rev-vdW-DF2 run on Ag(111) (clean surface), ordered monolayer of the thiol C7H8S (R-SH → RS* + ½ H2, R = benzyl), 4.63 molecules per nm², 2 per cell (remark: without the metal adatoms that real thiolates bind) finished: ⟨N_bonds⟩ (molecule–surface) = 3 per molecule, mean molecule–substrate sulfur–silver bond distance = 2.67 Å
rev-vdW-DF2 run on rutile SnO2, clean (110) surface, ordered monolayer of the thiol C6H6S (R-SH → RS* + H*, R = phenyl, H* on a surface anion), 2.33 molecules per nm², 1 per cell (remark: sensitive to the slab's thickness) finished: ⟨N_bonds⟩ (molecule–surface) = 1 per molecule, S(molecule)–Sn(surface) bond length = 2.52 Å